Computed values

r2SCAN gives PdNi4Hf (F-43m) a mean Bader basin volume (Hf) of 12.4 Å³, a mean Bader basin volume (Ni) of 11.6 Å³ and a mean Bader basin volume (Pd) of 16.6 Å³.

r2SCAN gives ReZnSr2O6 (I4/m) a mean Bader basin volume (Sr) of 15.8 Å³, a mean Bader basin volume (Zn) of 8.2 Å³, a mean Bader basin volume (Re) of 9.1 Å³ and a mean Bader basin volume (O) of 12.5 Å³.

r²SCAN+rVV10 gives C15H19BBr2Fe (P-1) a mean Bader basin volume (Fe) of 10.1 Å³, a mean Bader basin volume (B) of 3.9 Å³, a mean Bader basin volume (C) of 9.9 Å³, a mean Bader basin volume (H) of 6.8 Å³ and a mean Bader basin volume (Br) of 37.3 Å³.

r2SCAN predicts that GaNi4Nb (C2/m) has a mean Bader basin volume (Nb) of 12.4 Å³, a mean Bader basin volume (Ni) of 12.1 Å³ and a mean Bader basin volume (Ga) of 12.3 Å³.

r²SCAN+rVV10 predicts that C20H16Cl6N4O4 (P-1) has a mean Bader basin volume (C) of 9.0 Å³, a mean Bader basin volume (H) of 5.3 Å³, a mean Bader basin volume (O) of 16.5 Å³, a mean Bader basin volume (N) of 13.6 Å³ and a mean Bader basin volume (Cl) of 30.7 Å³.

r2SCAN predicts that Co3TaTi2 (P4/mmm) has a mean Bader basin volume (Ti) of 9.9 Å³, a mean Bader basin volume (Ta) of 14.9 Å³ and a mean Bader basin volume (Co) of 15.9 Å³.

r2SCAN predicts that ReRb3Cs2O6 (C2/m) has a mean Bader basin volume (Cs) of 32.3 Å³, a mean Bader basin volume (Rb) of 24.7 Å³, a mean Bader basin volume (Re) of 8.9 Å³ and a mean Bader basin volume (O) of 15.3 Å³.

r2SCAN predicts that VRh5In4 (P4/mmm) has a mean Bader basin volume (V) of 9.6 Å³, a mean Bader basin volume (Rh) of 18.0 Å³ and a mean Bader basin volume (In) of 15.0 Å³.

r²SCAN+rVV10 predicts that ThLiKSe3 (Cmcm) has a mean Bader basin volume (K) of 22.2 Å³, a mean Bader basin volume (Li) of 3.5 Å³, a mean Bader basin volume (Th) of 22.1 Å³ and a mean Bader basin volume (Se) of 40.2 Å³.

r²SCAN+rVV10 predicts that NaTlI2 (R-3m) has a mean Bader basin volume (Na) of 10.4 Å³, a mean Bader basin volume (Tl) of 33.4 Å³ and a mean Bader basin volume (I) of 52.7 Å³.

r2SCAN gives SnPtCe (P-62m) a mean Bader basin volume (Ce) of 20.6 Å³, a mean Bader basin volume (Pt) of 26.2 Å³ and a mean Bader basin volume (Sn) of 22.9 Å³.

r²SCAN+rVV10 predicts that InBrF2 (C2/m) has a mean Bader basin volume (In) of 12.8 Å³, a mean Bader basin volume (Br) of 35.8 Å³ and a mean Bader basin volume (F) of 16.6 Å³.

r2SCAN predicts that Mn2As (Pnma) has a mean Bader basin volume (Mn) of 12.4 Å³ and a mean Bader basin volume (As) of 21.1 Å³.

r2SCAN predicts that Au3Pd3Fe2 (Pmmm) has a mean Bader basin volume (Fe) of 11.0 Å³, a mean Bader basin volume (Pd) of 15.7 Å³ and a mean Bader basin volume (Au) of 18.0 Å³.

r2SCAN gives CuCr3Ta2 (P63/mmc) a mean Bader basin volume (Ta) of 15.5 Å³, a mean Bader basin volume (Cr) of 12.4 Å³ and a mean Bader basin volume (Cu) of 13.4 Å³.

r2SCAN gives Sn2ZnAuSr2 (P-6m2) a mean Bader basin volume (Sr) of 21.0 Å³, a mean Bader basin volume (Au) of 32.4 Å³, a mean Bader basin volume (Zn) of 24.4 Å³ and a mean Bader basin volume (Sn) of 37.0 Å³.

r²SCAN+rVV10 predicts that AuIrBa4Br2 (P2/m) has a mean Bader basin volume (Ba) of 29.7 Å³, a mean Bader basin volume (Ir) of 40.7 Å³, a mean Bader basin volume (Au) of 41.8 Å³ and a mean Bader basin volume (Br) of 42.4 Å³.

r²SCAN+rVV10 predicts that ZrGaRbBr6 (P-31c) has a mean Bader basin volume (Rb) of 29.3 Å³, a mean Bader basin volume (Ga) of 23.1 Å³, a mean Bader basin volume (Zr) of 12.8 Å³ and a mean Bader basin volume (Br) of 41.8 Å³.

r2SCAN gives La3Mo4O16F (P-1) a mean Bader basin volume (La) of 17.9 Å³, a mean Bader basin volume (Mo) of 10.9 Å³, a mean Bader basin volume (O) of 16.2 Å³ and a mean Bader basin volume (F) of 13.5 Å³.

r2SCAN gives Cs3PtO4 (I4/mmm) a mean Bader basin volume (Cs) of 33.2 Å³, a mean Bader basin volume (Pt) of 20.2 Å³ and a mean Bader basin volume (O) of 16.2 Å³.

r²SCAN+rVV10 predicts that Pa2RaS6 (P-31m) has a mean Bader basin volume (Ra) of 33.2 Å³, a mean Bader basin volume (Pa) of 18.8 Å³ and a mean Bader basin volume (S) of 34.4 Å³.

r²SCAN+rVV10 predicts that SrCaLa2Te4 (P2/m) has a mean Bader basin volume (Sr) of 19.8 Å³, a mean Bader basin volume (Ca) of 15.2 Å³, a mean Bader basin volume (La) of 25.1 Å³ and a mean Bader basin volume (Te) of 46.5 Å³.

r2SCAN gives Ga2Ni4Mg3 (C2/m) a mean Bader basin volume (Mg) of 6.4 Å³, a mean Bader basin volume (Ni) of 19.7 Å³ and a mean Bader basin volume (Ga) of 18.6 Å³.

r²SCAN+rVV10 predicts that BiNa2Cl6 (C2/m) has a mean Bader basin volume (Na) of 9.2 Å³, a mean Bader basin volume (Bi) of 18.1 Å³ and a mean Bader basin volume (Cl) of 33.6 Å³.

r2SCAN gives GaCo2Sc2 (Immm) a mean Bader basin volume (Sc) of 11.3 Å³, a mean Bader basin volume (Co) of 18.5 Å³ and a mean Bader basin volume (Ga) of 18.9 Å³.

r2SCAN gives RhRuZr2 (P4/mmm) a mean Bader basin volume (Zr) of 13.3 Å³, a mean Bader basin volume (Ru) of 21.8 Å³ and a mean Bader basin volume (Rh) of 21.5 Å³.

r²SCAN+rVV10 gives C17H17ClIN3O (Cc) a mean Bader basin volume (C) of 10.5 Å³, a mean Bader basin volume (H) of 6.4 Å³, a mean Bader basin volume (O) of 14.7 Å³, a mean Bader basin volume (N) of 11.0 Å³, a mean Bader basin volume (I) of 58.6 Å³ and a mean Bader basin volume (Cl) of 31.3 Å³.

r2SCAN predicts that Cd3PrP3 (P63/mmc) has a mean Bader basin volume (Pr) of 20.5 Å³, a mean Bader basin volume (Cd) of 21.6 Å³ and a mean Bader basin volume (P) of 28.0 Å³.

r²SCAN+rVV10 gives ZrGaTlBr6 (P-31c) a mean Bader basin volume (Tl) of 32.8 Å³, a mean Bader basin volume (Ga) of 22.8 Å³, a mean Bader basin volume (Zr) of 12.9 Å³ and a mean Bader basin volume (Br) of 39.5 Å³.

r2SCAN gives NiCuZn6 (I4/mmm) a mean Bader basin volume (Ni) of 12.7 Å³, a mean Bader basin volume (Cu) of 12.4 Å³ and a mean Bader basin volume (Zn) of 13.1 Å³.

r²SCAN+rVV10 gives C8H17B10NO (P21) a mean Bader basin volume (C) of 10.4 Å³, a mean Bader basin volume (H) of 8.9 Å³, a mean Bader basin volume (B) of 5.6 Å³, a mean Bader basin volume (O) of 15.7 Å³ and a mean Bader basin volume (N) of 14.5 Å³.

r²SCAN+rVV10 gives Au2CaSiTe4 (I222) a mean Bader basin volume (Ca) of 16.6 Å³, a mean Bader basin volume (Au) of 29.4 Å³, a mean Bader basin volume (Si) of 16.1 Å³ and a mean Bader basin volume (Te) of 38.4 Å³.